Formula	Case	Theory	Remark	⁷¹Ga QCC (C_Q) [MHz]
low-density amorphous InGaZnO₄ (5.24 g/cm³)	Ga atom (bonded to 4 O; 3.11 Å from the defect) at an O vacancy (charge 0; the missing O was bonded to 2 In and 1 Zn; nearest metals In at 1.8 Å, Zn at 2.1 Å, In at 2.5 Å, Ga at 3.1 Å and Ga at 3.6 Å)	HSE06 on r2SCAN geometries	such values missed their lab check; a learned potential made the glass	16.4